1. MgZn2Bi2 (P-3m1): PBEsol crystallographic density Dx 7.641 g/cm³, nearest-neighbor distance averaged over all atoms 2.856 Å, lattice parameter a 4.404 Å, unit-cell parameter c 7.414 Å, average Mg-site bond length (6 nearest neighbors) 3.063 Å
2. Mn4FeCo3 (Pmmm): PBEsol crystallographic density Dx 8.560 g/cm³, nearest-neighbor distance averaged over all atoms 2.418 Å, lattice parameter a 2.790 Å, unit-cell parameter b 3.965 Å, unit-cell parameter c 7.932 Å, average first-shell bond length around the Co site 2.502 Å
3. MoWCo3 (Cc): PBEsol crystallographic density Dx 12.48 g/cm³, nearest-neighbor distance averaged over all atoms 2.367 Å, lattice parameter a 5.033 Å, unit-cell parameter b 8.167 Å, unit-cell parameter c 6.418 Å, β (conventional cell) 112.9 deg
4. SrMgHg2In2 (P-3m1, #164): r2SCAN crystallographic density Dx 7.852 g/cm³, nearest-neighbor distance averaged over all atoms 3.003 Å, lattice parameter a 4.875 Å, unit-cell parameter c 7.633 Å, average Hg-site bond length (7 nearest neighbors) 3.090 Å
5. titanium disulphide (TiS2) (P4_2/mnm, #136): r2SCAN crystallographic density Dx 3.159 g/cm³, nearest-neighbor distance averaged over all atoms 2.369 Å, lattice parameter a 5.864 Å, unit-cell parameter c 3.424 Å, average S-site bond length (3 nearest neighbors) 2.416 Å; vs expt.: TiS2 (C6, P-3m1): density 3.27 g/cm³
6. Ti2Ir2Zn (P4/mbm, #127): r2SCAN crystallographic density Dx 11.47 g/cm³, nearest-neighbor distance averaged over all atoms 2.614 Å, lattice parameter a 7.335 Å, unit-cell parameter c 2.936 Å, average Ti-site bond length (6 nearest neighbors) 2.610 Å
7. GeSi7C2 (Cm, #8): r2SCAN crystallographic density Dx 3.027 g/cm³, nearest-neighbor distance averaged over all atoms 2.098 Å, lattice parameter a 11.74 Å, unit-cell parameter b 3.560 Å, unit-cell parameter c 8.789 Å, β (conventional cell) 118.8 deg
8. Ag2SbOF5 (Imm2): HSE06 crystallographic density Dx 4.181 g/cm³, nearest-neighbor distance averaged over all atoms 1.974 Å, unit-cell parameter b 7.777 Å, average Sb-site bond length (6 nearest neighbors) 1.923 Å
9. Co2Pd2SbAs (P4mm, #99): r2SCAN crystallographic density Dx 9.826 g/cm³, nearest-neighbor distance averaged over all atoms 2.408 Å, lattice parameter a 3.762 Å, unit-cell parameter c 6.299 Å, average Co-site bond length (12 nearest neighbors) 2.673 Å
10. DyCuNiGe2 (I-4m2): PBEsol crystallographic density Dx 8.907 g/cm³, nearest-neighbor distance averaged over all atoms 2.512 Å, lattice parameter a 4.007 Å, unit-cell parameter c 9.987 Å, average Dy-site bond length (16 nearest neighbors) 3.146 Å
11. TiNi5Cu10 (Cmmm, #65): r2SCAN crystallographic density Dx 8.899 g/cm³, nearest-neighbor distance averaged over all atoms 2.449 Å, lattice parameter a 7.125 Å, unit-cell parameter b 10.00 Å, unit-cell parameter c 5.115 Å, average Ti-site bond length (12 nearest neighbors) 2.558 Å
12. Pd7Tl (Fm-3m, #225): r2SCAN crystallographic density Dx 12.55 g/cm³, nearest-neighbor distance averaged over all atoms 2.811 Å, lattice parameter a 7.951 Å, average Tl-site bond length (12 nearest neighbors) 2.811 Å